{"compound": "amorphous Ga-Zn mixed oxide with a molar Ga-to-Zn ratio of 5:1", "system": "O atom (bonded to 3 Ga; 3.93 Å from the defect) at interstitial H (charge +1; as a hydroxyl; nearest metals Ga at 2.4 Å, Ga at 2.4 Å, Ga at 2.8 Å, Zn at 2.9 Å and Ga at 3.0 Å)", "method": "LAK on r2SCAN geometries", "remark": "such values missed their lab check; a learned potential made the glass", "¹⁷O QCC (C_Q) [MHz]": 5.75}
{"compound": "SnSSe/GaSe (top/bottom) heterobilayer, AbbA BcA, SnSSe layer sequence Se-Sn-S from below", "system": "atomic planes listed from the bottom, A/B/C for anions, layers strained to share one in-plane unit cell", "method": "r2SCAN+rVV10", "remark": "not checked against measurements", "d_int (distance between the layers' facing atomic planes) [Å]": 3.265, "out-of-plane potential difference (top minus bottom, in vacuum) [mV]": -355.7, "interlayer shear mode of rigid layers [cm-1]": 14.0, "layer-breathing mode (LBM) frequency for rigid layers [cm-1]": 26.8, "electron transfer from the bottom layer to the top layer [×10¹² cm⁻²]": 1.78}
{"compound": "amorphous In-Ga mixed oxide with a molar In-to-Ga ratio of 2:1", "system": "In atom (bonded to 5 O; 3.94 Å from the defect) at an O vacancy holding one H (charge +1; as H on metal; the missing O was bonded to 2 In and 1 Ga; nearest metals In at 1.9 Å, Ga at 2.0 Å, In at 2.5 Å, In at 3.4 Å and In at 3.4 Å)", "method": "HSE06 on r2SCAN geometries", "remark": "such values missed their lab check, which had only other elements; a learned potential made the glass", "¹¹⁵In quadrupolar coupling constant C_Q [MHz]": 127}
{"compound": "α-cristobalite SiO2(101) with 4.9 single silanols per nm²", "system": "reaction O-WCl4* + N2H4 → O-WCl3(NHNH2)* + HCl (co-reactant's ligand exchange; following O-H* + WCl5 → O-WCl4* + HCl; the grafted W is bonded to one O and one OH of the surface), 1.63 nm² cell", "method": "HSE06-D3(BJ)//r2SCAN+rVV10", "remark": "r2SCAN+rVV10 missed its lab check on barriers; other bonds change too; the saddle may be that of another motion", "reverse reaction barrier relative to the adsorbed product state [eV]": 0.28, "overall activation energy, largest rise from any state to a later one, with desorption included [eV]": 1.75}
{"compound": "beta-Ga2O3", "space_group": "C2/m", "system": "Ca on Ga's site, charge +1, spin 1, on the Ga site with 6 O at a mean 2.00 Å, about C1 symmetry, nucleus: Ga with 4 O at 1.81 to 1.88 Å, 3.59 Å from the atom with the most spin", "method": "HSE06 hybrid DFT", "net unpaired spin inside the atomic Voronoi polyhedron [electrons]": -0.005, "atomic s spin population ρ_s (PAW sphere) [electrons]": -0.004, "l = 1 component of the spin population in the atom's PAW sphere [electrons]": -0.006, "d-projected spin magnetization within the atom's PAW sphere [electrons]": 0.003}
{"compound": "corundum (Al2O3)", "system": "point defect Ni_i, charge +1, spin 1/2, about Ci symmetry, nucleus: Ni with 6 O at 2.01 to 2.13 Å and 2 Al at 2.18 Å, part of the defect and with the most spin", "method": "PBEsol on HSE06 geometries", "remark": "transition-metal guests' couplings missed their lab check; the orbital term is left out, and may be large", "axial nickel-61 hyperfine coupling constant b (convention A∥ = a + 2b) [MHz]": 85.1}
{"compound": "ScAl7N8", "space_group": "Cm", "system": "Cd on Sc's site, an ordered alloy, with the pure elements as reservoirs", "method": "rev-vdW-DF2 with HSE06 band edges", "remark": "not checked against measurements", "defect formation energy with E_F halfway between the VBM and CBM [eV]": 4.94, "most stable charge state with the Fermi level at midgap [e]": -1}
{"compound": "wurtzite AlN", "space_group": "P6_3mc, no. 186", "system": "H_i–B_Al, overall spin moment 1 μB when the defect charge is 0, 0 μB when it is -1, metastable arrangement when it is -1", "method": "r2SCAN meta-GGA", "remark": "one charge is never the lowest (negative U); such values missed their lab check", "reorganisation energy λ for q = 0, starting at the q = -1 equilibrium geometry [eV]": 1.34, "Huang–Rhys factor S for relaxation in charge state 0 from the geometry of charge state -1": 22, "effective phonon energy at charge 0, 0/-1 configuration coordinate [meV]": 57, "reorganisation energy λ for q = -1, starting at the q = 0 equilibrium geometry [eV]": 1.07, "Huang–Rhys factor S for relaxation in charge state -1 from the geometry of charge state 0": 15, "effective phonon energy at charge -1, 0/-1 configuration coordinate [meV]": 67}
{"compound": "NH3* → NH2* + H* on Mo(321) precovered with 14.4 NH/nm²", "system": "in-plane cell area 1.11 nm²", "method": "r2SCAN+rVV10//rev-vdW-DF2", "remark": "the same calculation in rev-vdW-DF2 missed its lab check on clean surfaces' barriers; the search may have missed a lower arrangement of the layer", "forward barrier E_a,fwd, referenced to the adsorbed reactant [eV]": 0.42, "E_TS − E(separately adsorbed products) [eV]": 1.93, "transition-state energy relative to that on the clean surface, both referenced to the gas phase [eV]": 0.29}
{"compound": "bare m-HfO2(001) surface", "system": "surface O atom (bonded to 2 Hf; level with the adsorbate-free surface's top heavy atom) beside intact adsorbed SiMe2(NMe2)2, adsorbate coverage of 0.95 per nm²", "method": "HSE06 ΔSCF on r2SCAN+rVV10 geometries", "remark": "its lab check passed, but had no case like this; the surface is metastable, as it has a lower form; a bond of the surface opens", "E_B(O 1s) (adsorbate-free surface E_vac = 0, calibrated to one experimental line) [eV]": 534.92, "ΔBE(O 1s) vs. the substrate peak [eV]": -1.13}
{"compound": "bare monoclinic WO3(001)", "system": "etch step Br2(g) → Br (on 1 O) + Br (on 1 W) (Br2 breaking its Br-Br bond), 1.08 nm² cell", "method": "RPBE//r2SCAN+rVV10", "remark": "not checked against measurements", "initial-state adsorption energy E_ads (negative values indicate binding) [eV]": 0.26, "energy of the product relative to the separated reactants [eV]": 2.03}
{"compound": "the reactant complex of the gas-phase abstraction Rh(EtCp)(CO)2 + CH3 → Rh(cyclo[C(CHCH3)CHCHCHCH])(CO)2 + CH4", "system": "doublet", "method": "ωB97M-V//ωB97X-D3(BJ)", "remark": "not checked against measurements", "enthalpy relative to the separated reactants at 298 K [kJ/mol]": -4.2}